DFT results

| Crystal | Symmetry | Theory | Magnetic moment per atom [μB per atom] |
|---|---|---|---|
| PbAs2O6 | P-31m | r2SCAN | 0.00 |
| Hf6Al2O | I4/mmm | r2SCAN | 0.00 |
| Sc5MoS9 | R3 | r2SCAN | 0.00 |
| Bi2S3 (bismuth sulfide) | P2_1/m | r2SCAN | 0.00 |